crystal & case & method & remark & result \\
\hline
the reaction AlH2Cl* → AlHCl* + H* on Al-terminated NiAl(100) & - & harmonic transition-state theory on optB88-vdW//rev-vdW-DF2 & the same calculation in rev-vdW-DF2 missed its lab check on barriers & log10 of the forward rate constant in s⁻¹ (200 °C) 9.4; log10 of the forward rate constant in s⁻¹ (300 °C) 10.1; log10 of the forward rate constant in s⁻¹ (400 °C) 10.6; log10 of the backward rate constant in s⁻¹ (300 °C, per site at unit coverages) 8.1; log10 of the reaction probability per collision from the gas (300 °C) 0.0 \\
α-cristobalite SiO$_{2}$(101) with a single-silanol density of 4.9 nm⁻² & reaction O-Ti(C5H5)(NMe2)2* + H2O → O-Ti(C5H5)(NMe2)(OH)* + HNMe2 (co-reactant's ligand exchange; following O-H* + TiCp(NMe2)3 → O-Ti(C5H5)(NMe2)2* + HNMe2; the grafted Ti is bonded to one O of the surface), simulation cell of area 1.63 nm² & rev-vdW-DF2//r2SCAN+rVV10 & r2SCAN+rVV10 missed its lab check on barriers; a higher saddle may lie on the way; a lower path may exist & activation barrier (from the adsorbed state) 0.90 eV; transition-state energy (relative to the separated reactants) 0.18 eV; reverse barrier (from the adsorbed products) 0.59 eV \\